First-principles data

Experimentally, AuCsI3 (I4/mmm) has a band gap of 1.31 eV (mixed-valence double perovskite, direct).
Q: What does DD-RSH-CAM give for mixed-valence perovskite AuCsI3 (r2SCAN+rVV10 optimized structure)?
A: The calculated smallest direct gap is 0.89 eV.

Experiment gives KGaSnSe4 (γ, cubic, Pa-3) a band gap of 2.1 eV.
Q: What does LAK give for KGaSnSe4 (I222)?
A: The calculated smallest direct gap is 2.20 eV.